1. W in Im-3m, adsorbed atomic Cl on the (110) surface, unreconstructed, with the step along [1-11], on the vicinal (5 4 -1) surface with terraces 11.6 Å wide, one Cl per 8.2 Å of step, with Cl at the step, bonded to 2 W of the step's edge: DFT-PBEsol z − z(unrelaxed step edge) 1.67 Å, lateral distance from the unrelaxed step edge (positive towards the lower terrace) 0.83 Å, closest Cl-W contact 2.42 Å
2. Ir in Fm-3m, solute Sn on the (111) surface, unreconstructed, with the B step (close-packed, with a triangular microfacet), on the vicinal (332) surface with terraces 12.5 Å wide, one Sn per 8.1 Å of step, with Sn in place of a step-edge Ir atom: DFT-PBEsol z − z(unrelaxed step edge) 0.21 Å, lateral distance from the unrelaxed step edge (positive towards the lower terrace) 0.01 Å, closest Sn-Ir contact 2.79 Å